Calculations on K4(H2P2O7)2·H2O (C2/c, No. 15) with HSE06 yield a calculated direct gap E_g^dir of 7.21 eV and a calculated SOC-corrected band gap of 7.12 eV.
Calculations on La2Sb2O7 (P1, No. 1) with HSE06 yield a calculated direct gap E_g^dir of 3.76 eV, a calculated SOC-corrected band gap of 3.03 eV and a calculated minimum direct band gap with spin-orbit coupling of 3.76 eV.
With r²SCAN+rVV10, we obtain for NaLiIn2I4 (P2/m, No. 10) a calculated direct gap E_g^dir of 2.52 eV and a calculated SOC-corrected band gap of 1.69 eV.
With r²SCAN+rVV10, we obtain for C9H6BrClO (P2_1/c, No. 14) a calculated direct gap E_g^dir of 2.94 eV.
Calculations on AuGaS2 (Cc, No. 9) with r2SCAN yield a calculated direct gap E_g^dir of 2.09 eV and a calculated SOC-corrected band gap of 1.57 eV.
Calculations on NaPuSnCl6 (P-31c, No. 163) with r²SCAN+rVV10 yield a calculated direct gap E_g^dir of 1.08 eV and a calculated SOC-corrected band gap of 0.91 eV.
Calculations on Ba2RuNbO6 (Fm-3m, No. 225) with HSE06 yield a calculated direct gap E_g^dir of 1.64 eV.
With r2SCAN, we obtain for KCdBO3 (P6_3/mmc, No. 194) a calculated direct gap E_g^dir of 2.83 eV.
Calculations on CsH2PO4 (P2_1/m, No. 11) with HSE06 yield a calculated direct gap E_g^dir of 7.19 eV and a calculated SOC-corrected band gap of 7.10 eV.
With HSE06, we obtain for GaBrF (P-1, No. 2) a calculated direct gap E_g^dir of 4.51 eV and a calculated SOC-corrected band gap of 4.35 eV.
Calculations on FeIBr (P-1, No. 2) with HSE06 yield a calculated direct gap E_g^dir of 3.12 eV and a calculated SOC-corrected band gap of 3.05 eV.
With r2SCAN, we obtain for ReSi2O3(PO4)3 (P-1, No. 2) a calculated direct gap E_g^dir of 2.64 eV and a calculated SOC-corrected band gap of 2.54 eV.